{"formula": "CaH4O2Cl2", "sg": "C2/m", "xc": "DFT-PBEsol", "mean Cl–neighbor distance (2 nearest neighbors) [angstrom]": 2.134}